Calculated properties

According to SevenNet-l3i5 (machine-learned potential), a neutral missing oxygen atom (site 3 of 3) in ScGeNbO₆ in P4₂nm (vs. pure elements, 36 atoms/cell) has an energy of formation of 4.48 eV.
According to optB88-vdW, a neutral Sn vacancy in Nb4SnC2S in P-6m2 (32-atom cell, from the pure elements) (remark: doubtful: it includes the strain energy of another functional's geometry) has an energy of formation of 1.17 eV.
According to GGA-PBEsol, a neutral missing nitrogen atom (site 2 of 4) in V₂Nb₃CN₄ in P3m1 (vs. pure elements, 40 atoms/cell) has an energy of formation of 4.04 eV.
According to GGA-PBEsol, neutral interstitial nitrogen in NbZrHf₂N₄ in I4̄m2 (vs. pure elements, 32 atoms/cell) has an energy of formation of 3.16 eV.
According to r2SCAN meta-GGA, neutral hydrogen in an interstitial position in tin sesquiselenide (Sn₂Se₃) in Cc (30-atom cell, Se-rich growth conditions) has an energy of formation of 0.88 eV.
According to MACE-MPA-0 (machine-learned potential), a neutral Zr vacancy in ZrTi4N2 in R-3m (28-atom cell, from the pure elements) (remark: doubtful: the cell, or its vacuum, may be too small for this result) has an energy of formation of 1.74 eV.
According to r²SCAN+rVV10, a neutral missing magnesium atom (next to 4 Ag, 8 Mg and 2 Zn) in ordered Mg₂.₅Zn₀.₅Ag in Pbam (vs. pure elements, 32 atoms/cell) has an energy of formation of 0.54 eV.
According to r2SCAN meta-GGA, a neutral missing indium atom (site 1 of 2) in Ga₅In₂P₄As₃ in Cm (vs. pure elements, 28 atoms/cell) has an energy of formation of 4.01 eV.